Calculated properties

Calculations on Ca2LaTaO6 (R-3, #148) with DFT-PBEsol yield an electron band mass of 0.76 m₀.
Calculations on Ba2AgSbO6 (I4/m, #87) with r2SCAN+rVV10 yield an electron band mass of 2.51 m₀.
With DFT (r2SCAN), we obtain for BaCaZnP2 (Cmc21, #36) an electron band mass of 0.34 m₀.
Calculations on ordered AlP0.8Sb0.2 (I-4, #82) with DFT (LDA) (remark: doubtful) yield an electron band mass of 0.32 m₀.
Calculations on BaSb2As2O11 (R-3m) with r2SCAN+D3(BJ) yield an electron band mass of 0.37 m₀.
With AK13, we obtain for TiIrZnAl (F-43m, #216) an electron band mass of 1.27 m₀.
Calculations on ordered Ge0.6Sn0.4Se0.2Te0.8 (I4mm, #107) with hybrid DFT (HSE06) (remark: doubtful: the gap is so narrow that the bands may be inverted) yield an electron band mass of 0.18 m₀.
Calculations on Be2HgZn3O6 (P3m1) with hybrid DFT (HSE06) yield an electron band mass of 0.41 m₀.
With DFT (r2SCAN), we obtain for InGa5As6 (P31m, #157) an electron band mass of 0.05 m₀.
With HISS, we obtain for ordered In0.75Ga0.25Te (Cmcm, #63) an electron band mass of 0.50 m₀.
Calculations on MgCd3S2Te2 (P3m1) with TASK yield an electron band mass of 0.21 m₀.
Calculations on Rb3SbSe4 (I-43m, #217) with DFT-PBEsol (remark: doubtful) yield an electron band mass of 0.66 m₀.
With DFT-PBEsol, we obtain for ordered CdPbSe0.5Te1.5 (R3m, #160) an electron band mass of 0.56 m₀.
Calculations on In2Ga2BN5 (I-4m2) with hybrid DFT (HSE06) yield an electron band mass of 0.18 m₀.
With DFT-PBEsol, we obtain for scheelite LuNbO4 (remark: doubtful) an electron band mass of 2.12 m₀.
Calculations on W2Se3Te (Imm2) with rVV10 (remark: doubtful) yield an electron band mass of 0.55 m₀.
Calculations on Rb2Sc2F4BrCl3 (I4mm, #107) with DFT-PBEsol (remark: doubtful) yield an electron band mass of 1.63 m₀.
With AM05, we obtain for ordered MgSi0.5Ge0.5P2 (I-4, #82) an electron band mass of 0.56 m₀.
Calculations on KMg4As3 (P4/mmm, #123) with AM05 yield an electron band mass of 0.37 m₀.
With DFT-PBEsol, we obtain for Na3BiS4 (I-43m, #217) an electron band mass of 0.54 m₀.
Calculations on MgHgZnTe3 (Pmm2) with DFT (r2SCAN) yield an electron band mass of 0.11 m₀.
Calculations on ordered Mg0.5Zn0.5Se0.5Te0.5 (Cc, #9) with LDA+U yield an electron band mass of 0.13 m₀.
With revTPSS, we obtain for In2Ge2ScGaS6 (C2) (remark: doubtful) an electron band mass of 0.57 m₀.
Calculations on TlGaAlP3 (P3m1, #156) with DFT-PBEsol yield an electron band mass of 0.07 m₀.